compound, space group, theory, result
K4Si2(OH)F11(110), P212121, DFT (r2SCAN), surface energy γ 0.22 J m⁻²
FeSbO4, P21/c, r2SCAN+U, net magnetic moment μ 0.00 μB per atom